Computed values

Calculations on In2Ga2STe5 [Cm] with GGA-PBEsol yield an E_f of -0.29 eV atom⁻¹.

With TM, we obtain for Al on the Hg site (Al_{Hg}) in HgAs₂ [P-3m1] (11.1% Al doping) a calculated gap between the highest occupied and lowest unoccupied levels of 0.000 eV.

With GGA-PBEsol, we obtain for the neutral Zr vacancy (V_{Zr}) (site 4 of 4) in Ga₄Zr₈CN₃ [P-3m1] (48-atom host supercell, chemical potentials taken from the elemental phases) a formation energy E_f of 3.91 eV.

With r2SCAN meta-GGA, we obtain for Hg on the Al site (Hg_{Al}) (site 2 of 2) in Al₂In₃As₂Sb₃ [Cm] (on 1 of 6 sublattice sites) a substitution energy E_sub of 0.80 eV.

Calculations on Ga2Ti2O7 [P21/c] with SOGGA11-X yield a calculated width of the largest electronic gap close to EF of 7.269 eV and a calculated gap between the highest occupied and lowest unoccupied levels of 7.269 eV.

Calculations on SnSi₅N₈ [Pm] with HSE06 hybrid DFT yield a mh* (harmonic average over directions) of 1.136 mₑ and an enthalpy of mixing ΔH_mix from the P63/m end members Si₃N₄ and Sn₃N₄ of 98.73 meV atom⁻¹.

Calculations on AgCs₅Br₄ [I4/mmm] with PET-OMat-S (machine-learned potential) (remark: without LO-TO splitting) yield a highest Γ-point phonon frequency of 85 cm^-1.

Calculations on Ga₂Au₂Ba [I4/mmm] with r²SCAN+D3(BJ)-ATM+SOC yield an E_f of -0.63 eV atom⁻¹.

As measured, Ga2O3 (β, monoclinic, C2/m) has a formation enthalpy of -1089.1 kJ/mol. Calculations on Rh2O3(II)-type gallia with vdW-DF-cx (remark: doubtful: it includes the strain energy of another functional's geometry) yield an E_f of -1.96 eV atom⁻¹.

Calculations on Cu₅Rh₄ [I4/mmm] with r2SCAN meta-GGA yield a reflectance (589 nm) of 69.39 %, a refractive index at a wavelength of 589 nm of 2.929, an Im(ñ) at 589 nm of 4.778, a refractive index at a wavelength of 193 nm of 1.000 and an Im(ñ) at 193 nm of 1.874.

With r2SCAN meta-GGA, we obtain for the (0 1 0) Co₂Sc₇S₂ surface [Imm2] (t_film = 20.3 Å) a DOS within ~0.2 eV of EF of 0.794 states/eV per atom.

Calculations on the (010) surface of InAl3P3As [Cm] (7.9 Å film) with r²SCAN+D3(BJ)-ATM yield a surface energy γ of 1.00 J/m2.

With GGA-PBEsol, we obtain for the (11-20) NiCo surface [P-6m2] (t_film = 6.1 Å) a calculated energy band gap of 0.00 eV.

With rMS-RPBEl, we obtain for VW₂Ta₅C₈ [Cm] a DOS within ~0.4 eV of EF of 0.343 states/eV per atom.

Calculations on the (11-20) surface of RbNaHg2Br6 [R-3] (3.6 Å film) with PBEsol+D3 (remark: doubtful: it includes the strain energy of another functional's geometry) yield a surface energy γ of 0.25 J/m2.

With WC, we obtain for the (110) surface of PtNi2CuAl2 [P4mm] (6.2 Å film) a work function φ of 4.93 eV.

Calculations on Se on the S site (Se_{S}) (site 1 of 4) in Sn₃TaS₈ [P2/m] (on 1 of 16 sublattice sites) with r2SCAN meta-GGA (remark: doubtful: it includes the strain energy of another functional's geometry) yield a substitution energy E_sub of 0.17 eV.

With HSE03, we obtain for the (1 0 0) Pd₈Cr surface [I4/mmm] (t_film = 8.2 Å) (remark: not the ground state; doubtful: it includes the strain energy of another functional's geometry) a surface energy γ of 1.56 J/m2.

With HSE12s, we obtain for the neutral Rh vacancy (V_{Rh}) in Rh₃Ti₅ [P6₃/mcm] (periodic cell with 32 atoms) a DOS within ~0.4 eV of EF of 0.846 states/eV per atom.

With HSE06+D3(BJ), we obtain for a two-dimensional (2D) nanosheet of Sn₂TaSe₆ [C2/m] (1 monolayer) (remark: doubtful: it includes the strain energy of another functional's geometry) an E_f of -0.39 eV atom⁻¹.

With vdW-DF2, we obtain for Ag on the Zn site (Ag_{Zn}) in ZnCu₂Au [Pmm2] (on 1 of 8 sublattice sites) a DOS within ~0.4 eV of EF of 0.282 states/eV per atom.

Calculations on the (0 0 1) NiIr₂ surface [I4/mmm] (t_film = 5.4 Å) with vdW-DF-C09 (remark: doubtful: it includes the strain energy of another functional's geometry) yield a surface energy γ of 3.83 J/m2.

Experiment gives MoCl4 (C2/m) a formation enthalpy of -504.2 kJ/mol (monoclinic, 298 K). With HSE06 hybrid DFT, we obtain for MoCl4 [C2/m] (remark: doubtful: it includes the strain energy of another functional's geometry) an E_f of -0.90 eV atom⁻¹.

Calculations on a neutral Fe vacancy in FePt6Cu [Fm-3m] (32-atom cell) with GGA-PBEsol (remark: not the ground state) yield a DOS within ~0.4 eV of EF of 0.919 states/eV per atom, a degree of spin polarisation around EF of -8.69 % and a highest spin magnetic moment among all atomic sites of 3.189 Bohr magnetons.